At the DD-PBE0 on HSE06 geometries level, substitutional vanadium on the indium site in cubic indium sesquioxide (charge +1, spin 1/2, on the In site with 6 O at a mean 2.19 Å, about C2 symmetry, nucleus: In with 6 O at 2.11 to 2.26 Å, 3.83 Å from the atom with the most spin, mean of 2 alike) shows a quadrupolar coupling constant C_Q of ¹¹⁵In of -153 MHz and a spin-up minus spin-down electron count in the atom's Voronoi cell of 0.001 electrons.